Computed values

Within HSE06, Bi2CdCaS4Br2 (space group C2/m) (remark: doubtful: it includes the strain energy of another functional's geometry) is found to have an energy of mixing from CaBiS2Br and CdBiS2Br in the C2/m structure of -12.87 meV/atom.